## α-cristobalite SiO₂(101) surface with 4.9 single silanol groups/nm², reaction Al-O-H* + Zr(NMe2)4 → Al-O-Zr(NMe2)3* + HNMe2 (next cycle's ligand exchange; following O-H* + AlMe3 → O-AlMe2* + CH4 and then O-AlMe2* + H2O → O-AlMe(OH)* + CH4 and then O-AlMe(OH)* + H2O → O-Al(OH)2* + CH4; the grafted Al is bonded to one O and one OH of the surface), simulation cell of area 1.63 nm²
HSE06-D3(BJ)//r2SCAN+rVV10 with a ωB97M-V cluster correction results
remark: r2SCAN+rVV10 missed its lab check on barriers; a lower path may exist; other bonds change too; the starting surface has a lower form
activation energy Ea measured from the adsorbed state: 0.65 eV
relative energy of the TS (separated reactants = 0): -1.73 eV
Ea,rev (from adsorbed products): 1.39 eV
overall barrier for reaction and desorption, taken as the largest uphill energy difference from any earlier to any later state: 1.86 eV